First-principles data

According to MACE-MPA-0 (machine-learned potential), Ge replacing Fe in awaruite (FeNi$_3$) (site fraction 1/8) has a substitution energy of -0.52 eV.
According to r2SCAN+SOC, Hf replacing Ti in Ti$_2$ZrH$_4$ (Fd$\bar{3}$m) (site fraction 1/16) has a substitution energy of 0.38 eV.
At the GAM level, Cu replacing Ga (site 2 of 2) in β-Ga$_2$Se$_3$ (site fraction 1/12) (remark: doubtful: it includes the strain energy of another functional's geometry) shows a substitution energy of 2.29 eV.
At the HSE06 hybrid DFT level, Cd replacing Sn in SnCu$_2$ (P4/nmm) (site fraction 1/8) (remark: doubtful) shows a substitution energy of 0.34 eV.
According to HSE06 hybrid DFT, Al replacing Cu (4-fold site) in mcbirneyite (V$_2$Cu$_3$O$_8$) (site fraction 1/6) (remark: doubtful: it includes the strain energy of another functional's geometry) has a substitution energy of -3.79 eV.
At the HSE06 hybrid DFT level, Bi substituting for Sn in SnPtO4 (P2/m) (1 in 4) (remark: doubtful: it includes the strain energy of another functional's geometry) shows a substitution energy of 3.19 eV.
At the WC level, Li replacing Pd in ZnPd$_2$Y$_3$ (P4/mmm) (site fraction 1/8) (remark: doubtful: it includes the strain energy of another functional's geometry) shows a substitution energy of 1.83 eV.
At the r2SCAN meta-GGA level, Se replacing O (site 2 of 2) in beta-BeH$_2$O$_2$ (site fraction 1/16) shows a substitution energy of 4.72 eV.
At the r2SCAN meta-GGA level, Lu replacing Sn in SnZnCu$_2$S$_4$ (I$\bar{4}$) (site fraction 1/4) shows a substitution energy of -3.19 eV.
According to DFT (PBEsol), Ga replacing Sn (site 2 of 3) in Sn$_8$La$_2$Mg (Cmmm) (site fraction 1/24) has a substitution energy of 0.24 eV.
According to DFT (PBEsol), Ni replacing Pt in PtIr$_3$ (C2/m) (site fraction 1/9) has a substitution energy of -0.22 eV.
According to HSE06 hybrid DFT, Mn replacing Rh in Al$_3$RhRu$_2$ (P4/mmm) (site fraction 1/4) has a substitution energy of 1.63 eV.